Computed values

Crystal  Space group  System  Functional  Calculated smallest direct gap [eV]
RbLiCdTe2  I-4m2, No. 119  with the lattice vectors of RbLiMgTe2  revM11  6.223